Calculated properties

Within GGA-PBEsol, the band of the rock of CH3 bonded to N (mixed with the antisymmetric N-C stretch of CH3 bonded to N; the 3rd highest in wavenumber of 3 such; 6 modes per cell) at the reacting site after the step La-O-H* + Hf(NMe2)4 → La-O-Hf(NMe2)3* + HNMe2 (earlier: LaCp3 binds at O-H and loses Cp as CpH, then H2O replaces the grafted group's Cp with OH, releasing CpH (twice)) on α-cristobalite SiO2(101) with 4.9 single silanols per nm² (1.6 nm² cell) (remark: not checked against measurements; another conformer than in r2SCAN+rVV10; other bonds also changed, which the equation doesn't show; the product may have lower forms) is found to have an out-of-plane IR intensity per cell of 96 km/mol.